DFT results

La2InSb (Cmcm)
functional: r2SCAN+rVV10
unscreened plasma energy of the conduction electrons: 1.95 eV
smallest principal Drude plasma energy ħω_p: 0.74 eV
ħω of the lowest plasmon: 12.25 eV
fraction of incident sunlight absorbed by an opaque specimen: 58 %
T_vis of a 10 nm film: 33 %
spectral extent of optical hyperbolicity: 0.00 eV

rhombohedral SnPbPoSe (R3m)
functional: hybrid DFT (HSE06)
calculated smallest direct band-gap energy Eg,dir: 0.27 eV
calculated Eg (with SOC): 0.00 eV